First-principles data

DFT (LDA) predicts that a 5-layer stack of MoSe2 in AbA BcB AbA BcB CaC stacking (sites lettered from the bottom, anions in capitals) (remark: not checked against measurements) has an Ev vs. top-surface vacuum level of -5.263 eV and a conduction band minimum relative to the top vacuum level of -4.448 eV.
rev-vdW-DF2 with spin-orbit coupling gives a bilayer of α-In2Se3-type In2S3 (fourfold side up) on α-In2Se3-type In2S3 (fourfold side down) in AbBcA BaCcB stacking (under a vertical pressure of 4 GPa, sites lettered from the bottom, anions in capitals) (remark: not checked against measurements; a layer's own planes slip at some shifts, so it may keep its form only by symmetry) a highest valence-band energy minus the top-side vacuum energy, at 0.41 of the way from the Γ point to the K point of -5.271 eV, a proportion of the valence-band-edge state localised in layer 1 from the bottom of 50 %, a proportion of the valence-band-edge state localised in layer 2 from the bottom of 50 %, an E_CBM at Γ w.r.t. the vacuum above the top surface of -4.693 eV, a CBM weight on layer 1 from the bottom of 50 % and a CBM weight on layer 2 from the bottom of 50 %.